Simulation summary

NiSi₂ (Fm3̄m, cubic), W randomly substituted for Ni, 17% of Ni sites, equivalent to 5.8 per 100 total lattice sites; DFT (PBEsol); typical distance from W to the nearest W: 3.39 Å; typical distance from W to the nearest Ni: 3.88 Å; typical distance from W to the nearest Si: 2.44 Å; typical distance from Ni to the nearest Ni: 3.67 Å; typical distance from Ni to the nearest Si: 2.29 Å; typical distance from Si to the nearest Si: 2.59 Å